* rhombohedral sodium silver arsenide (Na3Ag3As2) [R-3m]: PET-OMat-S (machine-learned potential) softest optical mode frequency at q = 0 (negative if unstable) 44.12 cm^-1
* orthorhombic BaCdH4F8 [F222], on the lattice of SrCdH4F8: EV93 calculated bandgap energy 6.61 eV
* MgPd5Cd2 [I4/mmm]: PET-MAD-S 1.6 (machine-learned potential) Voigt–Reuss–Hill shear modulus 38.92 GPa, VRH Young's modulus 105.4 GPa, single-crystal elastic constant C11 170.3 GPa, single-crystal elastic constant C12 72.28 GPa, single-crystal elastic constant C13 115.4 GPa, single-crystal elastic constant C33 139.7 GPa
* monoclinic PdNi3 intermetallic [C2/m], no spin: DFT (PBEsol) a 8.355 Å, unit-cell parameter b 2.577 Å, lattice parameter c 4.357 Å, crystal density 10.20 g/cm3, average distance from each atom to its closest neighbor 2.478 Å
* Tl3GaAlSb5 [Imm2], +0.8% biaxial strain in the (010) plane: r2SCAN meta-GGA volume 34.2 Å^3/atom
* tetragonal Ti2MnIn intermetallic [P4/mmm]: MS-B86bl volume 15.9 Å^3/atom
* palmierite-type Ba3Nb2O8, +1% biaxial strain in the (0001) plane: r2SCAN0 calculated smallest direct gap 7.290 eV
* Cs2FeBrF6 [I4/mmm], spins ferromagnetic: mTASK largest atomic spin magnetic moment 4.377 μ_B
* Nb3Ti2Se7Te3 [P3m1]: r2SCAN+rVV10 ΔEf -0.96 eV/atom
* BaSrAl4S8 [C222], +1% biaxial strain in the (100) plane: HSE06 hybrid DFT a 5.908 Å, unit-cell parameter b 10.88 Å, lattice parameter c 10.96 Å, crystal density 2.777 g/cm3, average distance from each atom to its closest neighbor 2.389 Å, d_min(Sr–first shell) 3.163 Å
* orthorhombic SrLi2Ni intermetallic [Cmcm], on the lattice of SrLi2Pd: HSE06 hybrid DFT electronic DOS in a window of about ±0.2 eV centered on the Fermi energy 0.343 states/eV per atom, Voigt–Reuss–Hill shear modulus 12.71 GPa, VRH Young's modulus 31.42 GPa, Poisson's ratio (Voigt–Reuss–Hill average) 0.236, polycrystalline P-wave velocity 3.646 km/s, isotropic aggregate VS 2.142 km/s
* Hg3Zn3S4Te2 [P3m1]: PET-OMat-S (machine-learned potential) (remark: without LO-TO splitting) top zone-centre optical mode 308 cm^-1
* tetragonal cesium sodium osmium oxide (CsNaOsO4) [I-4]: MACE-MPA-0 (machine-learned potential) single-crystal elastic constant C44 2.22 GPa, Poisson's ratio (Voigt–Reuss–Hill average) 0.372, polycrystalline P-wave velocity 2.367 km/s, isotropic aggregate VS 1.068 km/s, Debye temperature (elastic) 124.6 K
* tetragonal YTiZrIr2 intermetallic [I-4m2]: HSE03 softest optical mode frequency at q = 0 (negative if unstable) 79.88 cm^-1
* monoclinic lithium bismuth niobium oxide (LiBi4Nb3O14) [C2/c]: r2SCAN+D3(BJ) ΔEf -2.22 eV/atom
* hexagonal magnesium nickel palladium germanide (Mg4NiPdGe2) [P-6m2]: SG4 electronic DOS in a window of about ±0.2 eV centered on the Fermi energy 0.299 states/eV per atom
* tetragonal Y8AsP3Sb4 [I4/mmm]: r2SCAN+SOC ΔEf -1.55 eV/atom
* triclinic Co4FePtNi12 intermetallic [P-1], -2% uniaxial strain along [100]: DFT (PBEsol) a 4.214 Å, unit-cell parameter b 6.576 Å, lattice parameter c 7.475 Å, crystal density 10.31 g/cm3, average distance from each atom to its closest neighbor 2.427 Å, d_min(Ni–first shell) 2.418 Å
* cubic MgYCu2 intermetallic [Fm-3m]: DFT-LDA ΔEf -0.20 eV/atom
* MnIrZn4 [C2/m]: r2SCAN meta-GGA volume 13.7 Å^3/atom
* cubic plutonium germanide (PuGe3) [Pm-3m]: mBEEF (remark: not the ground state) magnetic moment 0.00 Bohr magnetons per atom
* orthorhombic barium iron oxide (Ba2Fe13O22) [Cmce]: HSE06 hybrid DFT magnetic moment 1.73 Bohr magnetons per atom
* tetragonal SnGe2SiSe8 [P-4], -1% biaxial strain in the (100) plane: r2SCAN meta-GGA volume 28.4 Å^3/atom
* tetragonal Lu8AsP3Sb4 [I4/mmm]: HSE06 hybrid DFT electronic DOS in a window of about ±0.4 eV centered on the Fermi energy 0.081 states/eV per atom
* tetragonal neptunium silicide (NpSi3) [P4/mmm], +2.4% biaxial strain in the (001) plane, other dimensions held: HSE06 hybrid DFT electronic DOS in a window of about ±0.4 eV centered on the Fermi energy 0.421 states/eV per atom, largest atomic spin magnetic moment 3.299 μ_B, strain energy per atom 15.29 meV per atom, average in-plane stress (tensile positive) 5.453 GPa
* trigonal potassium copper manganese chloride (KCuMnCl6) [P312]: SCAN+rVV10 largest atomic spin magnetic moment 3.962 μ_B
* monoclinic LaAlTeSe [Pm], -0.75% uniaxial strain along [010]: r2SCAN meta-GGA volume 27.5 Å^3/atom
* orthorhombic Ru2In3Pb intermetallic [Pmma]: HSE03+SOC (remark: doubtful: it includes the strain energy of another functional's geometry) E − E(Fmmm ordering) 8.013 meV per atom
* FePt6Ni [P4/mmm], -1% biaxial strain in the (001) plane: PBEsol+DMFT largest long-lived d-shell local moment in the paramagnetic state 2.877 μ_B, highest instantaneous on-site magnetic moment of the d electrons 3.034 μ_B
* trigonal Ca2Ni3 intermetallic [P-3m1]: DFT (PBEsol) volume 21.7 Å^3/atom
* rhombohedral La4Zn2Al intermetallic [R-3m]: DFT (PBEsol) single-crystal elastic constant C33 89.18 GPa, single-crystal elastic constant C44 7.20 GPa, Poisson's ratio (Voigt–Reuss–Hill average) 0.400, polycrystalline P-wave velocity 2.945 km/s, isotropic aggregate VS 1.202 km/s, Debye temperature (elastic) 134.4 K
* tetragonal barium zirconium oxide (BaZrO3) [I4/mcm], +6.75% shear strain between [100] and [001]: r2SCAN meta-GGA strong optical absorption onset E_onset at 10 μm⁻¹ 4.481 eV, reflectance R at λ = 589 nm 13.74 %, index of refraction n for 589 nm light 2.178, absorption index k at 589 nm 0.000, index of refraction n for 193 nm light 2.682, absorption index k at 193 nm 1.087